•C≡C3 dangling-bond defect centered on a top-layer Si site near the SiO2/4H-SiC{0001} interface (model 4), depth 1.1 Å in the 4H-SiC, SiO2 on Si-face (0001), interface 1 by TASK (remark: one site in one model; the same calculation in HSE06 failed its lab check) -> E(+1/0) − E_V in terms of the 4H-SiC valence band edge 1.17 eV